Calculated properties

crystal & case & method & remark & result \\
\hline
clean Al(111) & surface Al atom (bonded to 9 Al, and to Si of the adsorbate; 0.3 Å above the adsorbate-free surface's top heavy atom) beside intact adsorbed SiH2I2, surface coverage 0.91 nm⁻² & r2SCAN ΔSCF on r2SCAN+rVV10 geometries & its lab check passed, but had no case like this & Al 2p3/2 binding energy (referenced to the Fermi level, calibrated to one measured line) 72.59 eV; Al 2p3/2 chemical shift referenced to the substrate's own Al 2p3/2 line -0.06 eV; initial-state component of the Al 2p3/2 binding energy shift with respect to the substrate line -0.08 eV; relaxation contribution to the Al 2p3/2 chemical shift with respect to the substrate peak 0.02 eV \\
F-covered AlN(0001) (3 F per 4 topmost Al) & surface Al atom (bonded to 3 N and F; 1.8 Å below the adsorbate-free surface's top heavy atom; one of 2 alike) beside intact adsorbed NH3, surface coverage 1.00 nm⁻² & r2SCAN ΔSCF on r2SCAN+rVV10 geometries & its lab check passed, but had no case like this; the slab has an unscreened polarization field; the slab's own field lowers the top's lines by roughly 0.55 eV against the substrate's; its calibration, in a metal, may not carry over; a bond of the surface opens & E$_B$(Al 2p3/2) (adsorbate-free surface E$_{vac}$ = 0, calibrated to one experimental line) 80.94 eV \\
bare α-Al2O3(1-102) & surface Al atom (bonded to 5 O, and to S of the adsorbate; level with the adsorbate-free surface's top heavy atom) beside reacted EtSH (split into C2H5S (on Al) and H (on O)), coverage 0.82 per nm² & HSE06 ΔSCF on r2SCAN+rVV10 geometries & its lab check passed, but had no case like this; its calibration, in a metal, may not carry over; other products may be lower & E$_B$(Al 2p3/2) (adsorbate-free surface E$_{vac}$ = 0, calibrated to one experimental line) 78.83 eV \\